Calculated properties

With DFT (LDA), we obtain for NaHSe [C2/m, No. 12] (remark: doubtful: it relaxed to a cell whose proportions differ from the given one's by over 8%) an electron band mass of 0.29 m0.
With DFT-PBEsol, we obtain for MgCdZn₄O₆ [P3, No. 143] an electron band mass of 0.16 m0.
Calculations on MgCu₂F₁₂ [P-4m2, No. 115] (at p = 1 GPa) with r2SCAN+D3(BJ) (remark: doubtful) yield an electron band mass of 0.77 m0.
Calculations on C₆H₂F₄ [P2₁/c, No. 14] with r2SCAN+D3(BJ) yield an electron band mass of 2.52 m0.